Formula  Symmetry  Theory  Remark  Result
MoZr2TiN4  #156  r2SCAN meta-GGA  doubtful  formation energy -1.23 eV per atom
CrMoB2  #38  PET-OMat-S (machine-learned potential)  -  volume 9.4 Å³ per atom